First-principles data

bare W(110) slab, reaction [S]* + Ta(NtBu)(NMe2)3 → NMe2* + [S]Ta(NtBu)(NMe2)2* (Ta(NtBu)(NMe2)3 = (tert-butylimido)tris(dimethylamido)tantalum) at a full inhibitor layer of butanethiol (bound by BuSH → C4H9* + S* + ½ H2; 2.7 per nm²), 1.48 nm² cell, gas at 10 Pa / transition-state theory on rev-vdW-DF2//r²SCAN+rVV10 (remark: not checked against measurements; from a constrained structure, not a true saddle; the product can fall back, so it assumes a further step that takes 1 s; the separated products may be too high; with estimated vibrations) / log10 of the net rate per site in s⁻¹, ignoring competing reactions (150 °C): -23.4 / log10 of the net rate per site in s⁻¹, ignoring competing reactions (250 °C): -22.4 / log10 of the net rate per site in s⁻¹, ignoring competing reactions (350 °C): -21.9